{"formula": "(001) surface of non-polar orthorhombic (Pbcn) HfO2", "case": "with water at a chemical potential of -1.0 eV from a free molecule's energy at 0 K, lowest termination found", "xc": "r²SCAN+rVV10", "remark": "not checked against measurements", "water coverage [H2O per nm²]": 7.2}
{"formula": "(001) surface of antipolar orthorhombic (Pbca) Hf0.5Zr0.5O2", "case": "long axis a, with water at a chemical potential of -1.5 eV from a free molecule's energy at 0 K, lowest termination found", "xc": "r²SCAN+rVV10", "remark": "not checked against measurements", "water coverage [H2O per nm²]": 3.8}